Simulation summary

Compound & Symmetry & System & Theory & Remark & Result \\
\hline
ferroelectric orthorhombic HfO$_{2}$ & - & rhenium atom occupying a hafnium lattice site & DFT (r2SCAN) & - & shortest Re–O bond length, q = +1 1.97 Å; displacement of Re from the lattice site in charge state +1 0.05 Å; shortest Re–O bond length, q = 0 2.01 Å; displacement of Re from the lattice site in charge state 0 0.26 Å; shortest Re–O bond length, q = -1 2.04 Å; displacement of Re from the lattice site in charge state -1 0.42 Å \\
c-In$_{2}$O$_{3}$ & - & rhenium atom occupying an indium lattice site, substitutional on Wyckoff letter d (multiplicity 24), surrounded by 6 oxygen atoms averaging 2.19 Å away & DD-RSH-CAM & this charge state isn't settled & shortest Re–O bond length, q = +4 1.79 Å; displacement of Re from the lattice site in charge state +4 0.04 Å; shortest Re–O bond length, q = +3 1.80 Å; displacement of Re from the lattice site in charge state +3 0.04 Å; shortest Re–O bond length, q = +2 1.91 Å; displacement of Re from the lattice site in charge state +2 0.00 Å \\
rock-salt MgO & - & rhenium atom occupying a magnesium lattice site & hybrid DFT (HSE06) & - & shortest Re–O bond length, q = +1 2.06 Å; displacement of Re from the lattice site in charge state +1 0.00 Å; shortest Re–O bond length, q = 0 2.16 Å; displacement of Re from the lattice site in charge state 0 0.00 Å; shortest Re–O bond length, q = -1 2.24 Å; displacement of Re from the lattice site in charge state -1 0.00 Å \\
N2 O1 Si2 & Cmc2$_{1}$, No. 36 & rhenium atom occupying a silicon lattice site & DFT (r2SCAN) & - & shortest Re–O bond length, q = +1 1.84 Å; displacement of Re from the lattice site in charge state +1 0.18 Å; shortest Re–O bond length, q = 0 1.85 Å; displacement of Re from the lattice site in charge state 0 0.28 Å; shortest Re–O bond length, q = -2 1.73 Å; displacement of Re from the lattice site in charge state -2 0.76 Å \\
α-quartz SiO$_{2}$ & P3$_{2}$21, No. 154 & rhenium atom occupying a silicon lattice site & hybrid DFT (HSE06) & - & shortest Re–O bond length, q = -1 1.92 Å; displacement of Re from the lattice site in charge state -1 0.17 Å; shortest Re–O bond length, q = -2 1.85 Å; displacement of Re from the lattice site in charge state -2 0.72 Å; shortest Re–O bond length, q = -3 1.93 Å; displacement of Re from the lattice site in charge state -3 0.77 Å \\
t-ZrO$_{2}$ & - & rhenium atom occupying a zirconium lattice site & hybrid DFT (HSE06) & - & shortest Re–O bond length, q = 0 2.00 Å; displacement of Re from the lattice site in charge state 0 0.01 Å; shortest Re–O bond length, q = -1 2.09 Å; displacement of Re from the lattice site in charge state -1 0.00 Å \\
MgAl$_{2}$O$_{4}$ spinel & Fd$\bar{3}$m, No. 227 & rhenium atom occupying a magnesium lattice site & hybrid DFT (HSE06) & this charge state isn't settled & shortest Re–O bond length, q = -1 1.92 Å; displacement of Re from the lattice site in charge state -1 0.48 Å; shortest Re–O bond length, q = -2 1.93 Å; displacement of Re from the lattice site in charge state -2 0.68 Å \\
alpha-Al2O3 & R-3c & Re on Al's site & DD-RSH-CAM & - & shortest Re–O bond length, q = +4 1.76 Å; displacement of Re from the lattice site in charge state +4 0.07 Å; shortest Re–O bond length, q = +3 1.76 Å; displacement of Re from the lattice site in charge state +3 0.06 Å; shortest Re–O bond length, q = +2 1.89 Å; displacement of Re from the lattice site in charge state +2 0.04 Å \\
hexagonal La$_{2}$O$_{3}$ & P$\bar{3}$m1, No. 164 & rhenium atom occupying a lanthanum lattice site & DD-RSH-CAM & - & shortest Re–O bond length, q = +4 1.84 Å; displacement of Re from the lattice site in charge state +4 0.25 Å; shortest Re–O bond length, q = +3 1.72 Å; displacement of Re from the lattice site in charge state +3 0.44 Å; shortest Re–O bond length, q = +2 1.83 Å; displacement of Re from the lattice site in charge state +2 0.44 Å \\